Calculated properties

## SrMg6InGa (space group P4mm)
PBEsol results
polycrystalline longitudinal sound velocity: 4.661 km s⁻¹
isotropic aggregate VS: 2.662 km s⁻¹
elastic Debye temperature θD: 304.2 K

## B2 CoGa (space group Pm-3m)
PET-OMAD-S (machine-learned potential) results
polycrystalline longitudinal sound velocity: 5.310 km s⁻¹
isotropic aggregate VS: 2.559 km s⁻¹
elastic Debye temperature θD: 379.9 K

## FeSi (iron monosilicide) (space group R-3m)
PET-OMAD-S (machine-learned potential) results
polycrystalline longitudinal sound velocity: 7.719 km s⁻¹
isotropic aggregate VS: 4.281 km s⁻¹
elastic Debye temperature θD: 654.6 K
observed: FeSi (P213): Debye temperature = 520 K

## ordered Cd0.25Zn0.75Te0.75S0.25 (space group Amm2)
PBEsol results
polycrystalline longitudinal sound velocity: 3.846 km s⁻¹
isotropic aggregate VS: 2.001 km s⁻¹
elastic Debye temperature θD: 222.1 K